Calculations on an In atom (neighbours O at 2.09, 2.18, 2.24, 2.26 and 2.33 Å; H at 1.87 Å; nearest metal In at 3.06 Å; 1.87 Å from the defect) at an O vacancy holding two H (charge 0; as two H on metals; the missing O was bonded to 3 In; nearest metals In at 2.0 Å, In at 2.4 Å, In at 2.5 Å, In at 2.6 Å and In at 3.1 Å) in a-InGaZnO (In:Ga:Zn = 5:1:6) with r2SCAN ΔSCF (remark: not checked against measurements; a learned potential made the glass; includes a lasting rearrangement of the glass) yield an In 3d BE shift vs. mean In BE of the defect-free film of 0.08 eV.
Calculations on an In atom (with a share of the trapped electrons; neighbours O at 2.14, 2.23 and 2.27 Å; nearest metal In at 2.88 Å; 3.55 Å from the defect) at interstitial H (charge -1; as a hydroxyl; nearest metals Zn at 2.2 Å, In at 2.4 Å, In at 2.6 Å, Ga at 2.7 Å and Zn at 3.2 Å) in a-InGaZnO (In:Ga:Zn = 4:1:1) with r2SCAN ΔSCF (remark: not checked against measurements; a learned potential made the glass; the structure isn't a minimum in HSE06; metals trap two of the electrons, and in HSE06 such forms are almost never as stable as charge +1; includes a lasting rearrangement of the glass; without the cell's charged background, about 0.2 eV higher per unit of positive charge) yield an In 3d BE shift vs. mean In BE of the defect-free film of -0.19 eV.
With LAK ΔSCF on r2SCAN geometries, we obtain for an In atom (with a share of the trapped electrons; neighbours O at 2.09, 2.12 and 2.24 Å; nearest metal In at 2.98 Å; 1.62 Å from the defect) at an O vacancy (charge 0; the missing O was bonded to 2 In, 1 Ga and 1 Zn; nearest metals In at 1.6 Å, In at 2.0 Å, Zn at 2.5 Å, Ga at 2.8 Å and Zn at 3.6 Å) in a-InGaZnO (In:Ga:Zn = 5:1:3) (remark: not checked against measurements; a learned potential made the glass) an In 3d BE shift vs. mean In BE of the defect-free film of -0.61 eV.
Calculations on Sn on In's site in InGaZnO4 (P2/m) (Ga and Zn ordered in rows, charge +1, on the In site with 6 O at 2.17 to 2.23 Å, atom: In with 6 O at 2.15 to 2.21 Å, 3.3 Å from the defect) with r2SCAN ΔSCF (remark: such values missed their lab check, which had only other elements) yield an In 3d binding energy shift with respect to the corresponding site in the pristine bulk of 0.43 eV, an In 3d core-level binding energy shift relative to the average over In sites in the perfect crystal of 0.41 eV, an In 3d BE shift due to initial-state effects, relative to the same lattice site in the pristine bulk of 0.43 eV and a final-state contribution to the In 3d core-level shift relative to the same site in the perfect crystal of 0.00 eV.
Calculations on an In atom (neighbours O at 2.07, 2.07, 2.13, 2.18 and 2.20 Å; nearest metal Zn at 3.08 Å) in a-InGaZnO (In:Ga:Zn = 2:1:2) (undefected host, quenched structure no. 4) with LAK ΔSCF on r2SCAN geometries (remark: not checked against measurements; a learned potential made the glass) yield an In 3d BE shift vs. mean In BE of the defect-free film of 0.22 eV.
With HSE06 ΔSCF on r2SCAN geometries, we obtain for an In atom (with a share of the trapped electrons; neighbours O at 2.09, 2.11, 2.11 and 2.13 Å; nearest metal In at 2.83 Å; 2.08 Å from the defect) at an O vacancy holding one H (charge -1; as H on metal; the missing O was bonded to 2 In and 1 Ga; nearest metals In at 1.8 Å, In at 2.1 Å, Ga at 2.1 Å, In at 3.7 Å and Ga at 3.7 Å) in amorphous indium gallium oxide with an atomic In:Ga ratio of 1:1 (remark: not checked against measurements; a learned potential made the glass; metals trap two of the electrons, and in HSE06 such forms are almost never as stable as charge +1; without the cell's charged background, about 0.2 eV higher per unit of positive charge) an In 3d BE shift vs. mean In BE of the defect-free film of -0.35 eV.
Calculations on an In atom (neighbours O at 2.08, 2.10, 2.20, 2.20, 2.22 and 2.35 Å; nearest metal Ga at 3.05 Å; 2.58 Å from the defect) at interstitial H (charge +1; as a hydroxyl; nearest metals Zn at 2.3 Å, In at 2.6 Å, In at 2.7 Å, In at 2.9 Å and In at 2.9 Å) in a-InGaZnO (In:Ga:Zn = 2:1:1) with r2SCAN ΔSCF (remark: not checked against measurements; a learned potential made the glass; without the cell's charged background, about 0.2 eV higher per unit of positive charge) yield an In 3d BE shift vs. mean In BE of the defect-free film of 0.06 eV.
Calculations on a metal with a share of the trapped electrons at an O vacancy (charge 0) in a-InGaZnO (In:Ga:Zn = 1:1:4) with r2SCAN ΔSCF (remark: not checked against measurements; a learned potential made the glass; some sites may ionize in a larger cell) yield an In 3d BE shift vs. the defect-free film's In mean (average of 6 In sites) of -0.34 eV, a minimum In 3d core-level shift (CLS) across 6 In sites, referenced to the mean In binding energy in the defect-free film of -0.82 eV, an In 3d core-level binding energy shift relative to the In average in the defect-free film (maximum over 6 sites where the atom is In) of 0.22 eV and a 1σ spread of the In 3d core-level binding-energy shift over 6 sites where that atom is In of 0.33 eV.
Calculations on an In atom (neighbours O at 2.08, 2.11, 2.13, 2.17, 2.21 and 2.27 Å; nearest metal Ga at 2.89 Å) in a-InGaZnO (In:Ga:Zn = 1:1:2) (undefected host, quenched structure no. 1) with HSE06 ΔSCF on r2SCAN geometries (remark: not checked against measurements; a learned potential made the glass) yield an In 3d BE shift vs. mean In BE of the defect-free film of -0.62 eV.
Calculations on an In atom (neighbours O at 2.12, 2.13, 2.13, 2.14, 2.34 and 2.61 Å; nearest metal Ga at 3.18 Å) in a-InGaZnO (In:Ga:Zn = 2:2:1) (undefected host, quenched structure no. 1) with r2SCAN ΔSCF (remark: not checked against measurements; a learned potential made the glass) yield an In 3d BE shift vs. mean In BE of the defect-free film of 0.22 eV.
With LAK ΔSCF on r2SCAN geometries, we obtain for an In atom (with a share of the trapped electrons; neighbours O at 2.12, 2.16 and 2.19 Å; nearest metal Zn at 2.78 Å; 2.99 Å from the defect) at interstitial H (charge -1; as a hydroxyl; nearest metals Zn at 2.5 Å, In at 2.6 Å, In at 2.8 Å, In at 2.9 Å and In at 2.9 Å) in amorphous indium zinc oxide with an atomic In:Zn ratio of 5:1 (remark: not checked against measurements; a learned potential made the glass; it may ionize in a larger cell; metals trap two of the electrons, and in HSE06 such forms are almost never as stable as charge +1; includes a lasting rearrangement of the glass; without the cell's charged background, about 0.2 eV higher per unit of positive charge) an In 3d BE shift vs. mean In BE of the defect-free film of -0.60 eV.
Calculations on an In atom (with a share of the trapped electrons; neighbours O at 2.14, 2.14, 2.16 and 2.16 Å; nearest metal In at 2.80 Å; 3.5 Å from the defect) at interstitial H (charge -1; as a hydroxyl; nearest metals In at 2.5 Å, In at 2.8 Å, In at 2.8 Å, In at 3.1 Å and In at 3.4 Å) in amorphous In-Zn oxide (In:Zn = 2:1) with LAK ΔSCF on r2SCAN geometries (remark: not checked against measurements; a learned potential made the glass; metals trap two of the electrons, and in HSE06 such forms are almost never as stable as charge +1; includes a lasting rearrangement of the glass; without the cell's charged background, about 0.2 eV higher per unit of positive charge) yield an In 3d BE shift vs. mean In BE of the defect-free film of -0.58 eV.